DFT results

At the r2SCAN level, Hf₃Ni₇As₄ (space group C2/m, No. 12) shows a ΔEf of -0.67 eV per atom.